Calculated properties

monoclinic Ba$_4$Ge$_2$O (P2$_1$/m, #11), Al-for-Ge substitution ($\mathrm{Al_{Ge}}$) (site 1 of 2), site fraction 1/8
functional: hybrid DFT (HSE06)
density of states within about 0.4 eV of the Fermi level: 0.296 states/eV per atom

tetragonal Cd$_4$Pt$_2$Sr (P4$_2$/mnm, #136), neutral missing Sr atom ($\mathrm{v_{Sr}}$), 28-atom host supercell
functional: r2SCAN+SOC
density of states within about 0.4 eV of the Fermi level: 0.367 states/eV per atom